{"compound": "SrZrN₂", "space_group": "R3̄m", "method": "r²SCAN", "bulk modulus [GPa]": 162}
{"compound": "Ti₃Co₂Ga₃", "space_group": "P6̄2m", "method": "GGA-PBEsol", "bulk modulus [GPa]": 152}
{"compound": "Ga3AlN2P2", "space_group": "Cmm2", "method": "GGA-PBEsol", "bulk modulus [GPa]": 120}
{"compound": "LaGdGa₂Al₆", "space_group": "Amm2", "method": "GGA-PBEsol", "bulk modulus [GPa]": 77}